Computed values

Crystal & Symmetry & System & Theory & Maximum local spin moment [μ_B] \\
\hline
gadolinium orthoniobate & I4$_1$/amd, no. 141 & in the unit cell of GdVO$_4$ & SOGGA & 6.779 \\